Simulation summary

gas-phase dissociative ionization e⁻ + HfCl3(OMe) → HfCl2(OMe)⁺ + Cl + 2 e⁻ by PBE0-D3(BJ)//ωB97X-D3(BJ) (remark: not checked against measurements) -> thermochemical onset at 0 K 12.34 eV
the gas-phase dissociative electron attachment e⁻ + SiMe(OH) → SiMe + OH⁻ by ωB97M-V//ωB97X-D3(BJ) (remark: not checked against measurements) -> thermochemical onset at 0 K 3.59 eV
CH2⁺ + CH + 2e⁻ channel in electron ionization of gas-phase C2H3, parent molecule: vinyl radical by CCSD(T)//ωB97X-D3(BJ) (remark: not checked against measurements) -> thermochemical onset at 0 K 17.33 eV
the gas-phase dissociative ionization e⁻ + EtCHO → CH2CHO + CH3⁺ + 2 e⁻, parent molecule: propanal by PBE0-D3(BJ)//ωB97X-D3(BJ) -> thermochemical onset at 0 K 13.43 eV
gas-phase dissociative ionization e⁻ + Ru(CNMe) → Ru + CNMe⁺ + 2 e⁻, CNMe: methyl isocyanide by B2GP-PLYP-D3(BJ)//ωB97X-D3(BJ) (remark: not checked against measurements; an atom's spin-orbit lowering may be too small) -> thermochemical onset at 0 K 13.26 eV
I atom elimination from GeClI3 upon gas-phase electron capture to leave the GeClI2⁻ anion by B2GP-PLYP-D3(BJ)//ωB97X-D3(BJ) (remark: not checked against measurements) -> thermochemical onset at 0 K -1.33 eV
gas-phase dissociative ionization e⁻ + AsHMe → AsH⁺ + CH3 + 2 e⁻ by r2SCAN-D4//ωB97X-D3(BJ) (remark: not checked against measurements) -> thermochemical onset at 0 K 12.17 eV
gas-phase dissociative ionization e⁻ + SiF3(NHMe) → SiF3⁺ + NHMe + 2 e⁻ by PBE0-D3(BJ)//ωB97X-D3(BJ) (remark: not checked against measurements) -> thermochemical onset at 0 K 13.83 eV
MgCl⁺ + NH2 + 2e⁻ channel in electron ionization of gas-phase MgCl(NH2) by PBE0-D3(BJ)//ωB97X-D3(BJ) (remark: not checked against measurements) -> thermochemical onset at 0 K 11.16 eV
gas-phase dissociative electron attachment e⁻ + CuF(dmap) → CuF + dmap⁻, dmap: 1-dimethylamino-2-propoxo by B2GP-PLYP-D3(BJ)//ωB97X-D3(BJ) (remark: not checked against measurements) -> thermochemical onset at 0 K 1.19 eV
gas-phase dissociative ionization e⁻ + AlMe2(GeH3) → AlMe2⁺ + GeH3 + 2 e⁻ by PBE0-D3(BJ)//ωB97X-D3(BJ) (remark: not checked against measurements) -> thermochemical onset at 0 K 9.11 eV
the gas-phase ion-pair formation e⁻ + MoCl(PMe3)2 → Mo(PMe3)2⁺ + Cl⁻ + e⁻ by r2SCAN-D4//ωB97X-D3(BJ) (remark: not checked against measurements) -> thermochemical onset at 0 K 5.36 eV
Cl atom elimination from CuFCl upon gas-phase electron capture to leave the CuF⁻ anion by ωB97M-V//ωB97X-D3(BJ) (remark: not checked against measurements) -> thermochemical onset at 0 K 1.70 eV
the gas-phase ion-pair formation e⁻ + SiH(OMe)2 → Si(OMe)2⁺ + H⁻ + e⁻ by r2SCAN-D4//ωB97X-D3(BJ) (remark: not checked against measurements) -> thermochemical onset at 0 K 9.52 eV
the gas-phase dissociative electron attachment e⁻ + La(tBu)Cl2 → La(tBu)Cl + Cl⁻ by PBE0-D3(BJ)//ωB97X-D3(BJ) (remark: not checked against measurements) -> thermochemical onset at 0 K 1.79 eV
gas-phase dissociative electron attachment e⁻ + AlH2(OEt) → AlH(OEt)⁻ + H by r2SCAN-D4//ωB97X-D3(BJ) (remark: not checked against measurements) -> thermochemical onset at 0 K 2.40 eV
the gas-phase dissociative electron attachment e⁻ + GeCl3(NEtMe) → GeCl2(NEtMe)⁻ + Cl by B2GP-PLYP-D3(BJ)//ωB97X-D3(BJ) (remark: not checked against measurements) -> thermochemical onset at 0 K 0.79 eV
the gas-phase ion-pair formation e⁻ + Ru(PhEt)(C4H6) → Ru(PhEt)⁻ + 1,3-C4H6⁺ + e⁻, PhEt: ethylbenzene, ligand: butadiene by PBE0-D3(BJ)//ωB97X-D3(BJ) (remark: not checked against measurements) -> thermochemical onset at 0 K 11.78 eV
electron-induced heterolytic cleavage SnCl3(OSiH3) → SnCl2(OSiH3)⁺ + Cl⁻ in the gas phase by B2GP-PLYP-D3(BJ)//ωB97X-D3(BJ) (remark: not checked against measurements) -> thermochemical onset at 0 K 8.44 eV
gas-phase ion-pair formation e⁻ + AlCpH → AlCp⁺ + H⁻ + e⁻ by ωB97M-V//ωB97X-D3(BJ) (remark: not checked against measurements) -> thermochemical onset at 0 K 7.97 eV
electron-induced heterolytic cleavage WF(NH2) → W(NH2)⁺ + F⁻ in the gas phase by CCSD(T)//ωB97X-D3(BJ) (remark: not checked against measurements; a ground state's spin is unsure) -> thermochemical onset at 0 K 9.53 eV
gas-phase dissociative electron attachment e⁻ + AlCl2(OtBu) → AlCl(OtBu) + Cl⁻ by ωB97M-V//ωB97X-D3(BJ) (remark: not checked against measurements) -> thermochemical onset at 0 K 1.54 eV
the gas-phase dissociative ionization e⁻ + Fe(CO)4(NCMe) → Fe(CO)4⁺ + MeCN + 2 e⁻, NCMe: acetonitrile by ωB97M-V//ωB97X-D3(BJ) (remark: not checked against measurements; far from the other functionals; the double hybrid and the other functionals disagree; a ground state's spin is unsure) -> thermochemical onset at 0 K 7.81 eV
dissociative electron ionisation of an isolated GaHF2 molecule giving neutral GaHF, F⁺ and 2 outgoing electrons by ωB97M-V//ωB97X-D3(BJ) (remark: not checked against measurements) -> thermochemical onset at 0 K 22.84 eV
the gas-phase dissociative ionization e⁻ + Zr(NH2)2 → Zr(NH2)⁺ + NH2 + 2 e⁻ by B2GP-PLYP-D3(BJ)//ωB97X-D3(BJ) (remark: not checked against measurements; a ground state's spin is unsure) -> thermochemical onset at 0 K 10.27 eV
the gas-phase dissociative ionization e⁻ + CF2CFCF2 → C2F3⁺ + CF2 + 2 e⁻, parent molecule: pentafluoroallyl radical by CCSD(T)//ωB97X-D3(BJ) (remark: not checked against measurements; a ground state's spin is unsure) -> thermochemical onset at 0 K 13.26 eV
gas-phase dissociative electron attachment e⁻ + Sn(tBu)(NMe2)2 → Sn(NMe2)2 + tBu⁻ by B2GP-PLYP-D3(BJ)//ωB97X-D3(BJ) (remark: not checked against measurements) -> thermochemical onset at 0 K 0.68 eV
O atom elimination from Ge(O)H2 upon gas-phase electron capture to leave the GeH2⁻ anion by B2GP-PLYP-D3(BJ)//ωB97X-D3(BJ) (remark: not checked against measurements) -> thermochemical onset at 0 K 3.59 eV
gas-phase dissociative electron attachment e⁻ + IrCp(NH3) → Ir(NH3)⁻ (as loosely held pieces) + Cp by r2SCAN-D4//ωB97X-D3(BJ) (remark: not checked against measurements) -> thermochemical onset at 0 K 2.72 eV
gas-phase dissociative electron attachment e⁻ + ZrCpF → ZrCp + F⁻ by B2GP-PLYP-D3(BJ)//ωB97X-D3(BJ) (remark: not checked against measurements; a ground state's spin is unsure) -> thermochemical onset at 0 K 3.69 eV
gas-phase dissociative ionization e⁻ + Ti(NH2)(NMe2)2 → Ti(NMe2)2⁺ + NH2 + 2 e⁻ by ωB97M-V//ωB97X-D3(BJ) (remark: not checked against measurements) -> thermochemical onset at 0 K 9.83 eV
electron-impact dissociative attachment of RhF2Cl gas forming RhF2 and Cl⁻ by ωB97M-V//ωB97X-D3(BJ) (remark: not checked against measurements) -> thermochemical onset at 0 K -1.74 eV